Q: What does CCSD(T)//ωB97X-D3(BJ) give for gaseous InH(NH3) (name: amminehydridoindium) (remark: not checked against measurements)?
A: The vertical ionization energy is 7.19 eV, the adiabatic ionization energy is 6.98 eV, the adiabatic electron affinity (the anion is in loosely held pieces) is 0.09 eV and the anion vertical detachment energy (the anion is in loosely held pieces) is 0.40 eV.

Task: estimate the r2SCAN-D4//ωB97X-D3(BJ) result for gaseous [InCl3]2 (name: indium trichloride dimer) (remark: not checked against measurements).
Answer: vertical ionization energy 10.56 eV, adiabatic ionization energy 10.05 eV, vertical electron affinity 1.59 eV, adiabatic electron affinity 2.87 eV and anion vertical detachment energy 4.40 eV

Q: What does PBE0-D3(BJ)//ωB97X-D3(BJ) give for gaseous SiF2(NCO) (name: difluoro(isocyanato)silicon) (remark: not checked against measurements)?
A: The vertical ionization energy is 9.85 eV, the adiabatic ionization energy is 8.37 eV, the vertical electron affinity is 1.58 eV, the adiabatic electron affinity is 2.45 eV and the anion vertical detachment energy is 3.34 eV.

Q: What does r2SCAN-D4//ωB97X-D3(BJ) give for gaseous Si(vinyl)3 (name: trivinylsilicon) (remark: not checked against measurements)?
A: The vertical ionization energy is 6.82 eV, the adiabatic ionization energy is 6.23 eV, the vertical electron affinity is 0.88 eV, the adiabatic electron affinity is 1.13 eV and the anion vertical detachment energy is 1.76 eV.